DFT results

At the LAK on r2SCAN geometries level, an H atom (neighbours Zn at 1.74 Å (which has 4 O), Zn at 1.80 Å (4 O); nearest O at 2.55 and 2.60 Å) at an O vacancy with one H 2.8 Å away (charge 0; as H on metal; the missing O was bonded to 1 In, 1 Ga and 2 Zn; the metals nearest to the vacant site are Ga at 2.0 Å, In at 2.0 Å, Zn at 2.2 Å, Zn at 2.5 Å and In at 3.6 Å) in amorphous indium gallium zinc oxide with an atomic ratio of In:Ga:Zn = 3:2:1 (remark: not checked against measurements; a learned potential made the glass; it may ionize in a larger cell; this form is never the stable one in HSE06) shows a Fermi contact term of the ¹H hyperfine interaction of 98 MHz, a principal ¹H hyperfine coupling constant of least magnitude of 96.0 MHz, a second-strongest principal hyperfine coupling to the hydrogen-1 nucleus of 96.0 MHz and a largest-magnitude eigenvalue of the ¹H hyperfine matrix of 101 MHz.